| compound | symmetry | case | functional | calculated bandgap [eV] |
|---|---|---|---|---|
| TiMo | Cmmm | -0.5% [010] uniaxial strain | SCAN | 0.00 |
| CdZnP2S6 | C2 | - | PBE+D3(BJ) | 2.00 |